At the transition-state theory on HSE06-D3(BJ)//r²SCAN+rVV10 (no better than guessing on published processes) level, the initial uptake of MoO2Cl2 after the inhibitor (dimethylamino)trimethylsilane (100 Pa; a full layer wherever it stays) on Si(110), with one H on each top Si atom versus amorphous HfO2 with 6.7 OH per nm² (precursor at 10 Pa) (remark: r2SCAN+rVV10 missed its lab check on sticking probabilities; first steps on ideal surfaces, not a film's selectivity; one patch of a glass that a learned potential made; this approach missed its lab check on selectivity) shows a log10 of the uptake rate on H-terminated Si(110) over that on HfO2 (250 °C) of -7.4.